Relaxed structures from a DFT study of C on As's site at the Al core of the 30° Shockley partial in AlAs (F-43m)

They can include metastable forms and reference structures, such as a clean host or a free molecule. Learned potentials proposed many of the starting structures, and made any amorphous part.

The defect in the dipole's cell (Al288As287C, charge -1), relaxed in r2SCAN:
576
Lattice="21.4726 -19.6914 0.9582 20.3661 19.6914 -0.876 0 0 16.0645" pbc="T T T"
As 12.507 9.418 -0.38
Al 28.78 10.235 -0.318
Al 14.835 10.254 -0.269
As 14.852 12.732 -0.258
As 17.212 6.142 -0.209
As 24.19 6.135 -0.172
Al 19.536 6.953 -0.172
Al 26.497 6.958 -0.223
As 19.512 9.412 -0.187
As 26.47 9.408 -0.231
Al 21.833 10.229 -0.179
Al 17.197 13.514 -0.163
Al 24.157 13.509 -0.172
As 21.952 2.857 -0.09
Al 24.254 3.68 -0.108
As 21.838 12.686 -0.145
As 17.255 15.973 -0.076
As 24.181 15.964 -0.094
Al 15.214 0.396 0.01
Al 22.101 0.402 0.033
Al 19.585 16.806 -0.049
Al 26.905 -2.875 0.241
Al 13.014 -2.921 0.254
As 29.338 -6.963 0.39
As 31.691 -3.619 0.396
Al 10.757 -6.308 0.458
Al 31.666 -6.101 0.485
As 10.78 -3.903 0.464
As 8.411 -7.018 0.595
Al 6.126 -2.887 0.728
Al 34.045 -2.809 0.818
As 6.173 -0.424 0.932
As 41.162 -0.417 1.039
Al 3.921 0.425 0.978
As 34.183 -0.354 1.066
Al 38.864 0.418 1.075
As 4.228 2.877 1.213
Al 6.607 3.642 1.298
Al 34.551 3.71 1.418
As 6.654 6.119 1.383
As 34.59 6.165 1.501
Al 9 6.912 1.548
As 32.235 3.001 1.63
Al 29.96 6.996 1.647
Al 11.342 10.253 1.61
As 11.438 2.799 1.653
As 13.703 6.133 1.702
As 29.948 9.436 1.669
As 9.598 -0.636 1.773
Al 13.756 3.665 1.774
Al 27.72 3.686 1.843
As 20.71 6.138 1.844
As 27.666 6.141 1.774
Al 16.028 6.961 1.782
Al 23.025 6.955 1.837
As 16.011 9.429 1.753
As 22.996 9.41 1.825
Al 18.343 10.232 1.816
Al 25.312 10.231 1.786
As 18.355 12.693 1.847
As 25.308 12.682 1.819
As 18.465 2.866 1.888
As 25.423 2.856 1.903
Al 20.777 3.68 1.905
Al 20.681 13.513 1.869
As 20.722 15.972 1.949
Al 23.044 16.806 1.932
As 30.079 -0.446 1.973
Al 11.801 0.368 2.003
Al 18.635 0.411 2.036
Al 25.572 0.401 2.03
As 16.349 -0.42 2.053
As 23.271 -0.423 2.056
As 18.721 -16.819 2.183
Al 21.047 -15.991 2.159
As 21.13 -13.53 2.24
As 21.085 -3.693 2.185
Al 16.452 -2.876 2.19
Al 23.399 -2.88 2.191
Al 16.527 -12.699 2.295
Al 23.458 -12.711 2.255
As 16.532 -10.244 2.329
As 23.485 -10.249 2.281
Al 18.846 -9.425 2.282
Al 25.817 -9.444 2.331
As 18.826 -6.968 2.268
As 25.809 -6.979 2.301
Al 14.197 -6.173 2.33
Al 21.141 -6.152 2.251
As 14.165 -3.721 2.27
As 28.094 -3.702 2.286
Al 30.416 -2.856 2.327
Al 32.225 0.641 2.268
Al 11.91 -9.476 2.45
Al 28.136 -6.164 2.373
Al 9.596 -3.024 2.419
As 30.493 -10.292 2.467
As 11.91 -7.049 2.465
As 32.835 -6.954 2.522
Al 7.256 -6.19 2.621
Al 35.175 -6.154 2.72
As 7.265 -3.745 2.693
As 35.226 -3.689 2.809
Al 37.583 -2.889 2.9
As 2.751 -0.421 2.949
Al 7.544 0.329 2.9
Al 0.478 0.421 2.995
As 37.776 -0.433 3.093
Al 35.484 0.381 3.125
As 7.826 2.784 3.294
As 35.652 2.851 3.413
Al 33.442 6.999 3.53
Al 10.196 3.569 3.61
As 10.179 6.065 3.582
As 12.51 9.414 3.641
Al 31.143 3.83 3.666
As 31.11 6.257 3.658
Al 12.505 6.933 3.689
Al 28.785 10.248 3.694
As 14.96 2.862 3.82
As 28.893 2.862 3.839
As 24.195 6.136 3.843
As 17.211 6.151 3.809
Al 19.536 6.957 3.844
Al 26.503 6.965 3.787
As 19.513 9.417 3.828
As 26.476 9.416 3.782
Al 14.843 10.237 3.759
Al 21.835 10.234 3.836
As 14.863 12.705 3.783
Al 24.16 13.517 3.839
As 21.951 2.858 3.926
Al 17.275 3.687 3.876
Al 24.255 3.679 3.904
As 21.839 12.693 3.868
Al 17.2 13.511 3.862
As 24.194 15.972 3.911
Al 15.156 0.405 4.03
Al 29.001 0.391 4.013
As 17.253 15.972 3.951
Al 19.589 16.804 3.978
As 12.88 -0.436 4.08
As 19.791 -0.414 4.066
As 26.707 -0.426 4.074
Al 22.094 0.402 4.052
As 22.196 -16.813 4.158
Al 17.59 -15.997 4.212
Al 24.54 -15.99 4.179
As 17.605 -3.69 4.214
As 24.58 -3.701 4.221
Al 19.91 -2.871 4.182
As 17.666 -13.534 4.29
As 24.619 -13.527 4.262
Al 19.983 -12.709 4.258
Al 26.964 -12.734 4.337
As 26.994 -10.26 4.35
As 20.002 -10.248 4.287
Al 15.376 -9.42 4.347
Al 22.323 -9.431 4.288
As 15.352 -6.968 4.342
As 22.31 -6.97 4.268
Al 24.632 -6.16 4.295
Al 17.66 -6.146 4.276
Al 12.982 -2.892 4.259
Al 26.898 -2.878 4.26
As 29.343 -6.96 4.403
As 10.718 -3.777 4.449
As 31.701 -3.597 4.4
As 13.069 -10.248 4.45
Al 29.33 -9.443 4.453
Al 10.737 -6.208 4.46
Al 31.671 -6.093 4.496
As 8.415 -7.002 4.606
Al 6.145 -2.871 4.735
Al 34.079 -2.856 4.825
As 6.216 -0.41 4.863
Al 3.946 0.419 4.948
Al 32.296 0.662 4.878
As 41.202 -0.423 5.095
Al 38.915 0.413 5.139
As 34.43 -0.442 5.218
As 4.236 2.872 5.216
Al 6.622 3.628 5.294
Al 34.574 3.757 5.449
As 6.659 6.111 5.385
As 34.603 6.199 5.518
As 32.286 2.995 5.642
Al 9.002 6.914 5.56
Al 11.342 10.257 5.626
As 9.449 -0.554 5.735
As 11.432 2.808 5.681
As 13.703 6.137 5.723
Al 29.955 7.034 5.68
As 29.944 9.471 5.699
Al 13.745 3.667 5.797
Al 27.714 3.7 5.824
As 27.666 6.156 5.79
Al 16.028 6.963 5.806
As 16.014 9.431 5.786
As 22.998 9.411 5.839
Al 18.346 10.235 5.835
Al 25.313 10.234 5.8
As 25.308 12.685 5.831
As 18.459 2.867 5.906
As 25.421 2.861 5.919
Al 20.774 3.679 5.923
As 20.71 6.137 5.859
Al 23.026 6.955 5.85
As 18.363 12.696 5.87
Al 20.69 13.518 5.888
Al 23.071 16.812 5.947
As 30.307 -0.359 6.02
As 20.742 15.977 5.971
As 16.297 -0.409 6.079
As 23.258 -0.423 6.082
Al 11.629 0.354 6.05
Al 18.6 0.41 6.055
Al 25.552 0.407 6.06
As 18.734 -16.818 6.207
Al 21.058 -15.99 6.181
As 21.085 -3.691 6.203
Al 16.422 -2.866 6.21
Al 23.399 -2.879 6.21
As 21.138 -13.528 6.258
Al 16.543 -12.684 6.313
Al 23.465 -12.709 6.273
As 16.539 -10.232 6.345
As 23.493 -10.244 6.298
Al 18.852 -9.418 6.3
Al 25.824 -9.434 6.345
As 18.828 -6.962 6.284
As 25.823 -6.966 6.315
Al 14.177 -6.144 6.349
Al 21.142 -6.148 6.269
As 14.124 -3.691 6.291
As 28.128 -3.675 6.294
Al 30.452 -2.807 6.337
Al 28.153 -6.145 6.386
Al 9.542 -2.856 6.433
As 30.494 -10.29 6.482
Al 11.898 -9.42 6.467
As 11.872 -6.97 6.487
As 32.835 -6.95 6.537
Al 7.255 -6.181 6.633
As 7.264 -3.743 6.702
Al 35.179 -6.165 6.753
As 35.225 -3.702 6.849
Al 37.582 -2.894 6.934
Al 7.536 0.371 6.867
As 2.828 -0.415 6.976
Al 0.531 0.414 7.042
As 37.795 -0.436 7.158
Al 35.532 0.43 7.248
As 7.804 2.819 7.317
As 35.673 2.883 7.442
Al 33.446 7.003 7.544
Al 10.178 3.586 7.619
Al 31.116 3.793 7.63
As 10.178 6.08 7.602
As 31.123 6.226 7.666
Al 12.505 6.94 7.709
As 12.512 9.426 7.661
Al 28.783 10.266 7.723
As 14.947 2.859 7.84
As 28.864 2.895 7.847
As 17.21 6.143 7.827
Al 26.501 6.97 7.803
As 19.516 9.414 7.844
As 26.476 9.423 7.8
Al 14.841 10.254 7.788
As 14.859 12.73 7.829
As 21.951 2.86 7.944
Al 17.266 3.68 7.895
Al 24.256 3.685 7.919
As 24.194 6.141 7.861
Al 19.534 6.955 7.86
Al 21.838 10.235 7.85
As 21.85 12.693 7.884
Al 17.203 13.516 7.883
Al 24.17 13.521 7.857
As 24.213 15.978 7.934
Al 29.047 0.452 7.966
As 17.263 15.975 7.977
Al 19.599 16.806 7.997
As 12.78 -0.42 8.128
As 19.786 -0.414 8.074
As 26.763 -0.417 8.073
Al 15.083 0.402 8.066
Al 22.089 0.404 8.072
As 22.209 -16.815 8.179
Al 17.619 -15.987 8.242
Al 24.554 -15.996 8.19
As 17.596 -3.689 8.221
As 24.598 -3.691 8.235
Al 19.903 -2.87 8.195
As 17.677 -13.527 8.309
As 24.626 -13.53 8.278
Al 19.993 -12.704 8.276
Al 26.969 -12.73 8.34
As 20.011 -10.244 8.303
Al 22.331 -9.426 8.303
As 15.345 -6.965 8.348
As 22.32 -6.965 8.282
Al 24.644 -6.153 8.31
Al 17.655 -6.145 8.288
Al 12.936 -2.868 8.294
Al 26.922 -2.874 8.27
As 26.997 -10.255 8.361
Al 15.374 -9.417 8.36
As 29.343 -6.956 8.419
As 31.689 -3.603 8.42
As 13.063 -10.24 8.453
Al 29.331 -9.439 8.467
Al 10.696 -6.109 8.497
Al 31.67 -6.095 8.515
As 10.634 -3.651 8.503
As 8.404 -6.982 8.632
Al 6.172 -2.881 8.751
Al 34.051 -2.875 8.86
As 6.348 -0.422 8.888
Al 4.053 0.413 8.975
As 41.196 -0.42 9.126
Al 38.892 0.412 9.205
As 4.249 2.875 9.233
As 34.336 -0.429 9.259
Al 6.61 3.675 9.303
As 6.658 6.147 9.401
Al 32.25 0.658 9.519
Al 34.609 3.73 9.499
As 34.6 6.177 9.534
As 32.269 3.035 9.648
Al 9.005 6.931 9.579
Al 11.348 10.276 9.646
As 11.401 2.793 9.695
As 13.695 6.125 9.741
Al 29.965 7.002 9.698
As 29.948 9.447 9.712
Al 13.725 3.65 9.815
As 27.666 6.158 9.808
Al 16.023 6.952 9.821
As 16.016 9.421 9.799
Al 25.312 10.237 9.818
As 18.457 2.864 9.921
As 25.423 2.86 9.936
Al 20.77 3.68 9.937
Al 27.708 3.707 9.858
As 20.708 6.137 9.875
Al 23.022 6.958 9.866
As 22.998 9.413 9.856
Al 18.347 10.23 9.85
As 18.368 12.69 9.884
As 25.311 12.689 9.854
Al 20.695 13.513 9.902
As 20.75 15.972 9.985
Al 23.078 16.811 9.964
As 16.299 -0.416 10.074
As 23.29 -0.419 10.087
As 30.185 -0.405 10.064
Al 18.597 0.407 10.058
Al 25.596 0.408 10.073
As 18.737 -16.82 10.242
Al 21.066 -15.993 10.203
As 21.091 -3.69 10.21
Al 16.416 -2.871 10.219
Al 23.406 -2.876 10.221
Al 11.587 0.349 10.159
As 21.141 -13.53 10.277
Al 16.542 -12.693 10.332
Al 23.47 -12.709 10.288
As 23.497 -10.244 10.314
Al 18.851 -9.421 10.312
As 18.83 -6.965 10.292
As 25.827 -6.965 10.332
Al 21.145 -6.148 10.28
As 14.118 -3.7 10.294
As 28.13 -3.674 10.317
As 16.537 -10.24 10.355
Al 25.828 -9.433 10.36
Al 14.175 -6.149 10.358
Al 28.157 -6.144 10.407
Al 30.471 -2.859 10.397
As 30.5 -10.272 10.501
Al 11.892 -9.417 10.464
As 11.866 -6.969 10.475
As 32.843 -6.925 10.558
Al 9.561 -2.849 10.623
Al 7.257 -6.172 10.664
As 7.27 -3.732 10.742
Al 35.168 -6.088 10.792
As 35.192 -3.602 10.93
Al 37.568 -2.875 10.945
As 2.863 -0.414 10.973
Al 0.564 0.412 11.04
Al 7.484 0.401 10.957
As 37.647 -0.413 11.181
As 9.642 -0.528 11.264
As 7.765 2.854 11.326
As 35.638 2.814 11.504
Al 35.295 0.319 11.588
Al 10.151 3.573 11.632
As 10.172 6.072 11.619
Al 33.443 7.002 11.551
Al 31.12 3.755 11.717
As 31.13 6.194 11.692
Al 12.499 6.932 11.723
As 12.511 9.419 11.673
Al 28.782 10.247 11.734
As 17.21 6.14 11.842
Al 26.496 6.968 11.821
As 26.472 9.418 11.816
Al 14.839 10.247 11.793
As 14.865 12.721 11.821
As 14.951 2.845 11.854
As 28.86 2.887 11.876
Al 17.266 3.679 11.91
Al 24.249 3.684 11.933
As 24.19 6.139 11.874
Al 19.533 6.952 11.877
As 19.514 9.411 11.861
Al 21.836 10.231 11.868
As 21.845 12.689 11.903
Al 17.206 13.515 11.892
Al 24.164 13.516 11.877
As 21.949 2.858 11.954
As 17.259 15.972 11.979
As 24.201 15.973 11.958
Al 19.595 16.799 12.003
As 19.796 -0.417 12.07
As 26.774 -0.419 12.111
Al 15.166 0.389 12.098
Al 22.094 0.402 12.068
Al 29.062 0.452 12.088
As 22.221 -16.816 12.197
Al 24.56 -15.992 12.206
As 17.605 -3.696 12.224
As 24.594 -3.693 12.25
Al 19.909 -2.873 12.203
As 12.894 -0.444 12.164
Al 17.587 -16.02 12.272
As 17.661 -13.549 12.328
As 24.632 -13.525 12.294
Al 19.981 -12.716 12.291
As 20.004 -10.252 12.317
Al 22.326 -9.431 12.318
As 22.316 -6.968 12.296
Al 17.659 -6.15 12.297
Al 24.641 -6.157 12.325
Al 12.977 -2.893 12.325
Al 26.917 -2.878 12.294
Al 26.971 -12.713 12.362
As 13.063 -10.249 12.444
As 27.007 -10.238 12.381
Al 15.375 -9.426 12.369
As 15.352 -6.976 12.351
As 29.373 -6.921 12.437
Al 29.344 -9.413 12.485
Al 10.734 -6.21 12.536
Al 31.707 -6.026 12.533
As 31.786 -3.51 12.452
As 8.411 -7.004 12.648
As 10.709 -3.782 12.571
Al 6.153 -2.877 12.776
Al 34.121 -2.407 12.928
As 6.266 -0.414 12.943
Al 3.991 0.418 13.023
As 41.206 -0.427 13.102
C 34.298 -0.382 13.204
Al 38.903 0.39 13.159
As 4.234 2.878 13.26
Al 6.595 3.678 13.327
As 6.653 6.147 13.425
Al 34.59 3.788 13.507
As 34.587 6.219 13.55
Al 32.596 0.478 13.593
Al 9.002 6.927 13.593
As 11.384 2.759 13.704
As 32.315 2.903 13.67
Al 29.958 6.997 13.711
As 29.947 9.436 13.722
Al 11.346 10.272 13.654
Al 13.722 3.627 13.826
As 13.688 6.106 13.754
As 27.658 6.154 13.822
Al 16.016 6.944 13.834
As 16.01 9.414 13.809
Al 25.308 10.224 13.835
As 18.468 2.864 13.934
As 25.407 2.858 13.947
Al 27.692 3.706 13.882
As 20.71 6.136 13.891
Al 23.023 6.953 13.884
As 22.994 9.407 13.873
Al 18.342 10.225 13.865
As 18.361 12.686 13.898
As 25.301 12.674 13.871
Al 20.687 13.509 13.918
Al 20.778 3.68 13.953
As 20.734 15.967 13.999
Al 23.056 16.807 13.981
As 16.378 -0.428 14.093
As 23.257 -0.425 14.094
As 30.348 -0.39 14.081
Al 11.598 0.311 14.135
Al 18.653 0.409 14.076
Al 25.551 0.403 14.079
As 18.745 -16.838 14.249
Al 21.063 -15.993 14.213
As 21.085 -3.693 14.225
Al 16.453 -2.883 14.236
Al 23.399 -2.88 14.236
As 21.136 -13.531 14.29
Al 16.537 -12.687 14.346
Al 23.465 -12.71 14.302
As 23.493 -10.245 14.329
Al 18.848 -9.422 14.327
As 18.827 -6.966 14.308
As 25.824 -6.967 14.349
Al 21.141 -6.151 14.296
As 14.167 -3.731 14.309
As 28.125 -3.676 14.334
As 16.534 -10.237 14.37
Al 25.825 -9.434 14.379
Al 14.199 -6.18 14.375
Al 28.155 -6.146 14.42
Al 30.46 -2.852 14.383
As 30.498 -10.276 14.515
Al 11.911 -9.485 14.482
As 11.913 -7.059 14.492
As 32.838 -6.931 14.566
Al 9.563 -3.026 14.634
Al 7.248 -6.206 14.675
Al 35.159 -6.086 14.751
As 7.24 -3.766 14.759
As 35.201 -3.599 14.842
Al 35.288 0.284 14.921
Al 37.574 -2.877 14.95
As 2.801 -0.418 14.999
Al 0.518 0.416 15.047
Al 7.343 0.403 15.022
As 37.655 -0.418 15.117
As 9.534 -0.628 15.252
As 7.77 2.836 15.345
As 35.633 2.779 15.442
As 10.171 6.066 15.632
Al 33.436 6.988 15.587
Al 10.166 3.569 15.651
Al 31.12 3.729 15.693
As 31.122 6.177 15.686
Al 12.5 6.931 15.734
As 14.963 2.848 15.864
As 28.85 2.875 15.874
Al 17.277 3.681 15.921
Al 29.027 0.432 16.018
As 12.962 -0.466 16.094
As 19.806 -0.417 16.107
As 26.735 -0.422 16.083
As 22.207 -16.815 16.212
Al 24.546 -15.99 16.229
Al 19.917 -2.874 16.226
Al 17.563 -16.021 16.254
As 17.656 -13.55 16.338
As 24.621 -13.527 16.312
Al 19.974 -12.717 16.304
As 19.998 -10.252 16.333
Al 22.321 -9.433 16.333
As 22.31 -6.97 16.312
Al 17.665 -6.154 16.32
Al 24.634 -6.16 16.341
As 17.616 -3.699 16.253
As 24.584 -3.697 16.265
Al 26.963 -12.731 16.388
As 26.993 -10.258 16.401
Al 15.375 -9.435 16.393
As 15.36 -6.984 16.381
As 13.067 -10.266 16.486
Al 29.328 -9.443 16.502
